DFT results

HgZnTe2 [R3m] by MACE-MPA-0 (machine-learned potential) => average volume per atom 33.3 Å³/atom
HfMoN2 [P-3m1] by DFT (PBE) (remark: without LO-TO splitting) => top zone-centre optical mode 544 cm-1